optB88-vdW//rev-vdW-DF2 run on elementary step MoO2Br2* → MoO2Br* + Br* on Zn-covered Mo(110) with 14.3 preadsorbed Zn atoms per nm², 1.12 nm² cell (remark: the same calculation in rev-vdW-DF2 missed its lab check on clean surfaces' barriers; the barrier may be far too high, as the path may not begin at the reactant's lowest pose; DFT didn't follow the whole path; it binds differently on the clean surface) finished: change in transition-state energy from the clean surface, with both energies relative to the gas = 4.16 eV
transition-state theory with Eckart tunneling on PBE0-D3(BJ)//ωB97X-D3(BJ) run on the gas-phase protolysis IrCp(CO)2 + HI → IrI(CO)2 + CpH (remark: the same calculation in ωB97M-V missed its lab check on rates) finished: decadic logarithm of the reaction rate constant in cm³ per molecule per second at 100 °C in the high-pressure limit = -26.7, decadic logarithm of the reaction rate constant in cm³ per molecule per second at 200 °C in the high-pressure limit = -24.0, decadic logarithm of the reaction rate constant in cm³ per molecule per second at 300 °C in the high-pressure limit = -22.2, decadic logarithm of the reaction rate constant in cm³ per molecule per second at 400 °C in the high-pressure limit = -20.9
optB88-vdW//rev-vdW-DF2 run on cyclic C(CH3)CHC(CH3)OSiO adsorbed on the Rh(111) surface (remark: the same calculation in rev-vdW-DF2 missed its lab check) finished: E_form using CH4, H2O, SiH4 and H2 gases as references = 2.09 eV
r²SCAN molecular dynamics run on initially bare Si(100), with buckled dimers (p(2×2)), after adding 10.2 Cl per nm², one impact of a neutral 25 eV Ar atom, incident along the normal, aimed at a point 0.1 Å from the highest atom, which is Cl, on a line that passes 0.10 Å from Cl 1.0 Å above the top and 1.68 Å from Si at the top, slab at 0 K, depths below the host's highest atom, negative above it (remark: one trajectory, not a mean) finished: projectile depth d(t = 1.2 fs) = -4.70 Å, projectile depth d(t = 7.1 fs) = -4.05 Å, projectile depth d(t = 13.1 fs) = -3.40 Å, projectile depth d(t = 19.5 fs) = -2.77 Å, projectile depth d(t = 24.4 fs) = -2.40 Å, projectile depth d(t = 46.1 fs) = -2.13 Å
r²SCAN+rVV10 run on brookite TiO2 with 4 La for Ti and 2 O vacancies in 8 formula units, lowest arrangement found, stress-free (remark: this method missed its lab check; the rutile cell is probably only metastable; the rutile cell is partly reconstructed; the brookite cell is probably only metastable; the brookite cell is partly reconstructed; these methods wrongly put other TiO2 phases below rutile; the brookite cell's phonons weren't tested) finished: energy relative to rutile = -47.5 meV per formula unit
HSE06 hybrid DFT run on H2 as a molecular interstitial in an amorphous oxide with cation composition In:Ga = 1:5, mean over sites beside voids, Fermi level at the conduction band minimum, against H2 gas (remark: a learned potential made the glass; not checked against measurements) finished: defect formation energy for undissociated H2 at charge 0 = 0.26 eV
HSE06 hybrid DFT run on O-deficient site (V_O) with 2 H added, close to the a-Al2O3/a-InGaZnO4 interface, 2.5 Å into the amorphous InGaZnO4 from interface 2 (remark: one site in one model; includes a wider rearrangement of the stack; not checked against measurements) finished: total detachment energy of 2 H to free atoms, Fermi level at the conduction band edge of amorphous InGaZnO4 = 5.45 eV
r²SCAN+rVV10 run on KNbO3 with the perovskite structure, (001) film at 0% biaxial strain, space group R3m, pseudocubic axes a ≤ b (remark: this method missed its lab check; the cell is polar, so this may be a frozen ferroelectric's response; r2SCAN+rVV10 missed a lab check of how strain shifts anatase's soft mode) finished: ω_soft (E ∥ a) = 209 cm⁻¹, wavenumber of the soft transverse optical phonon polarised along b = 209 cm⁻¹, ω_soft (E ∥ c) = 211 cm⁻¹, fractional soft-mode contribution to ε_ion along a = 0.54, soft-mode share of the b-axis lattice permittivity = 0.54, soft-mode dielectric strength normalised to the sum over all polar phonons (E ∥ c) = 0.71
scalar-relativistic PBE0 run on pair of neutral Rh and Ag atoms in vacuum, lowest electronic state found, relative to the separate atoms (remark: not checked against measurements) finished: V(r = 2.4 Å) = -1.457 eV
r²SCAN + T-matrix and Boltzmann transport run on 4H-SiC, Co-for-Si substitution (Co_Si), 4H polytype, hexagonal (h) Si site, charge -2, 3 unpaired electrons, no free-carrier scattering, averaged over directions (remark: this method missed its lab check on dopants that give free carriers; the defect's scattering is probably a little low; leaves out scattering by the defect's spin or reorientation) finished: 300 K lattice thermal conductivity at a defect density of 1E17 cm-3 = 427 W m-1 K-1, lattice component of the thermal conductivity at 300 K with 1 × 10¹⁸ defects per cm³ = 416 W m-1 K-1, phonon contribution to the thermal conductivity at 300 K with 1 × 10¹⁹ defects per cm³ = 352 W m-1 K-1, phononic thermal conductivity at 300 K with 1 × 10²⁰ defects per cubic centimeter = 212 W m-1 K-1, κL at 300 K with 1 × 10²¹ defects/cm³ = 99.1 W m-1 K-1
DFT (PBEsol) run on a 4-atom Co cluster on θ-TaN(0001), with a full layer of NH in the places of the next N, lowest heaped or upright form (remark: an idealized termination) finished: smallest Co-Co separation within the cluster = 2.31 Å, shortest adsorbate–N(surface) distance = 1.89 Å, net Bader charge of the cluster = 0.84 e, μ_spin(cluster), Hirshfeld = 2.8 μ_B, metal–support adhesion energy of the whole cluster, with the free cluster held in its adsorbed shape (positive if bound) = 6.58 eV
rev-vdW-DF2 on r²SCAN+rVV10 geometries run on threefold-coordinated (sp²) amorphous BN, one HCl molecule, at one cell's lowest site, centred 2.97 Å from the nearest atom of the undisturbed glass, closest contact H to N 2.17 Å (remark: not checked against measurements; the glass is a bond-switching model; for the intact gas, which may also react with the glass) finished: E_sol (vs. free gas, < 0 if bound) = -0.39 eV
PBE0-D3(BJ)//ωB97X-D3(BJ) run on gas-phase dissociative ionization e⁻ + GaCl3(NHMe2) → GaCl2(NHMe2)⁺ + Cl + 2 e⁻ (remark: not checked against measurements) finished: minimum energy thermochemically required for the reaction at 0 K = 10.87 eV
ωB97M-V//ωB97X-D3(BJ) run on gas-phase dissociative ionization e⁻ + ZrF4(SMe2) → ZrF4 + Me2S⁺ + 2 e⁻ (remark: not checked against measurements) finished: minimum energy thermochemically required for the reaction at 0 K = 9.28 eV
r2SCAN meta-GGA run on amorphous In-Zn-O with In:Zn = 1:5, Zn atom (neighbours O at 1.92, 1.92 and 2.04 Å; nearest metal Zn at 2.69 Å; 1.98 Å from the defect) at an O vacancy (charge +1; the missing O was bonded to 1 In and 3 Zn; nearest metals Zn at 2.0 Å, In at 2.0 Å, Zn at 2.3 Å, Zn at 2.4 Å and Zn at 3.6 Å) (remark: not checked against measurements; a learned potential made the glass; the isotropic part lacks core polarization; this form is never the stable one in HSE06) finished: isotropic value of the ⁶⁷Zn hyperfine A tensor = 83.0 MHz, smallest-magnitude principal component of the zinc-67 hyperfine interaction = 75.0 MHz, principal ⁶⁷Zn hyperfine coupling constant of intermediate magnitude = 79.0 MHz, ⁶⁷Zn HFC tensor principal value of greatest magnitude = 97.0 MHz
r²SCAN-D4//ωB97X-D3(BJ) run on the gas-phase dissociative ionization e⁻ + PtCl(CO)2 → Pt(CO)2⁺ + Cl + 2 e⁻ (remark: not checked against measurements) finished: minimum energy thermochemically required for the reaction at 0 K = 11.61 eV
transition-state theory on rev-vdW-DF2//r²SCAN+rVV10 run on clean TiN (100) facet, (1-ethyl-1,4-cyclohexadiene)(ethylbenzene)ruthenium adsorbed on a full inhibitor layer of 3-hexyne (bound by hexyne → C6H9* + ½ H2; 2.8 per nm²), less one molecule per cell,, 1.78 nm² cell, gas at 10 Pa (remark: not checked against measurements; with estimated vibrations) finished: log10(θ) at adsorption-desorption equilibrium for the intact molecule, 250 °C, reactions ignored = -7.8
HSE06 hybrid DFT run on ferroelectric orthorhombic HfO2, diffusion of interstitial W, path: the lowest for long-range travel along one line, charge +2 (remark: not checked against measurements) finished: diffusion barrier = 3.07 eV, volume of migration, defined as +∂Em/∂p = -1.8 Å³, strain derivative of the migration barrier for biaxial strain in the (001) plane (tensile positive) = 178 meV/%, slope of the hopping barrier versus tensile strain for uniaxial loading along [100] = 9 meV/%
transition-state theory on r²SCAN+rVV10 run on amorphous SiO2 film surface with an areal OH density of 4.1/nm², reaction [CH3O3S]* + Ru(EtCp)2 → EtCp* + [CH3O3S]Ru(EtCp) (Ru(EtCp)2 = bis(ethylcyclopentadienyl)ruthenium) at a full inhibitor layer of methanesulfonic acid (bound by MeSO3H + OH* → CH3SO3* + H2O; 3.4 per nm²), less one molecule per cell,, 1.45 nm² cell, gas at 10 Pa (remark: not checked against measurements; from a constrained structure, not a true saddle; one patch of a glass that a learned potential made; the constraint may raise the top; the slab has a lower form; with estimated vibrations) finished: log₁₀ of the Arrhenius prefactor for the surface reaction starting from the adsorbed state, in s⁻¹, at 250 °C = 11.1, log k (base 10, k in s⁻¹) for the surface reaction from the adsorbed state at 250 °C = -26.3
harmonic transition-state theory on optB88-vdW//rev-vdW-DF2 run on CH3CH2CH2(ads) → CH3CH2CH(ads) + H(ads) on Si-terminated Mo3Si(110) (remark: the same calculation in rev-vdW-DF2 missed its lab check on barriers) finished: log10 of the forward rate constant in s⁻¹ at 200 °C = 4.1, log10 of the forward rate constant in s⁻¹ at 300 °C = 5.7, log10 of the forward rate constant in s⁻¹ at 400 °C = 6.8, log10 kb (s⁻¹ per site, unit coverages) at 300 °C = 11.4
harmonic transition-state theory on RPBE//rev-vdW-DF2 run on the reaction IrH(PF3)* → Ir(PF3)* + H* on Si-terminated IrSi(011) (axes b < a < c) finished: log10 of the forward rate constant in s⁻¹ at 200 °C = 4.7, log10 of the forward rate constant in s⁻¹ at 300 °C = 6.2, log10 of the forward rate constant in s⁻¹ at 400 °C = 7.2, log10 kb (s⁻¹ per site, unit coverages) at 300 °C = 9.3
r²SCAN on HSE06 geometries run on GaAs, N interstitial (N_i), charge 0, spin 1/2, about C2v symmetry, nucleus: As with 4 Ga at 2.43 to 2.46 Å, 3.67 Å from the atom with the most spin, mean of 4 alike (remark: the isotropic part lacks core polarization; in a test radical the isotropic part was over 25% off the all-electron value) finished: A_iso(⁷⁵As) = 41.7 MHz, ⁷⁵As dipolar hyperfine coupling A_dip (A∥ = A_iso + 2A_dip) = 7.39 MHz
RPBE//rev-vdW-DF2 run on CCHCHCHCCHC* dissociation to CCHCCHCHCC* + H* at the (10-11) surface of ruthenium (remark: not checked against measurements) finished: ΔEr (each adsorbed species calculated separately) = 0.16 eV
r²SCAN on r²SCAN+rVV10 geometries run on unsupported (100) slab of rutile TiO2 (space group P42/mnm) containing 10 cation layers, bare (remark: not checked against measurements) finished: surface energy (mean of both faces) = 0.9 J m-2, magnitude of the vacuum-level offset between the two faces = 0.03 eV